orthorhombic Sc$_{2}$Pd$_{2}$Ga(100) slab [Immm], film thickness 8.5 Å / r²SCAN / N(E) within ~0.2 eV of E$_{F}$ 0.676 states/eV per atom
Y6Au5Sn [Cmmm], (010) surface, 22.8 Å film / DFT-LDA / electron work function 3.6 eV
rhombohedral Pt$_{4}$Cu$_{3}$ [R3], Pt$_\text{Cu}$ (q = 0) center, Cu-rich environment, 28 atoms per supercell / r²SCAN / ΔE$_{f}$ 0.4 eV
F1 O4 Rb1 S1 [P$\bar{1}$, triclinic], substitutional phosphorus on the oxygen site (P$_{O}$) (site 4 of 4), 1 of 16 replaced / optPBE-vdW (remark: doubtful: it includes the strain energy of another functional's geometry) / substitution energy -0.2 eV
rhombohedral SnAsSe$_{3}$ [R3m] / PET-OMat-S (machine-learned potential) (remark: doubtful: it includes the strain energy of another functional's geometry) / heat of formation -0.2 eV atom⁻¹
ScTiSi [P4/nmm], (001) surface, 7.2 Å film / r²SCAN / theoretical VBM–CBM gap 0.0 eV
PtAg3 [Pm-3m] / HSE / N(E) within ~0.2 eV of E$_{F}$ 0.251 states/eV per atom / mean carrier speed at the Fermi energy 11.34 10⁵ m/s
hexagonal Mg$_{14}$ZnSi [P$\bar{6}$m2] / r2SCAN+rVV10 / N(E) within ~0.4 eV of E$_{F}$ 0.375 states/eV per atom
orthorhombic In$_{4}$NP$_{2}$As [Pmm2] / r²SCAN / N(E) within ~0.4 eV of E$_{F}$ 0.031 states/eV per atom
NbRh5, (100) film, about 8 Å thick, with Ta for the outermost Nb / DFT-LDA / electron work function 5.2 eV
monoclinic Y$_{2}$Cu$_{3}$Ga$_{2}$ [C2/m] / r²SCAN / heat of formation -0.5 eV atom⁻¹
tetragonal rutile SnO$_{2}$, As$_\text{O}$ center, 12.5% As-doped / HSE / theoretical largest energy gap near the Fermi level 0.630 eV / theoretical energy gap between occupied and unoccupied states 0.000 eV; vs observed: undoped SnO2 (P42/mnm): band gap 3.6 eV (0 K)
ZrIn2Ga [I4/mmm] / r²SCAN / cell parameter a 4.106 angstrom / c 9.787 angstrom
NbNi2Te2Se [P21/m], sheet, 1 layer / GGA-PBEsol / N(E) within ~0.2 eV of E$_{F}$ 0.521 states/eV per atom
orthorhombic Sr$_{2}$PdAuIn$_{4}$(010) slab [Amm2], film thickness 4.6 Å / MACE-MPA-0 (machine-learned potential) / surface formation energy 0.7 J/m^2
monoclinic Ga$_{7}$As$_{3}$Sb$_{4}$ [Cm], v$_\text{As}$ (q = 0) center (site 2 of 3), 42-atom cell, chemical potentials of the pure elements / DFT-LDA (remark: doubtful: it includes the strain energy of another functional's geometry) / ΔE$_{f}$ 2.8 eV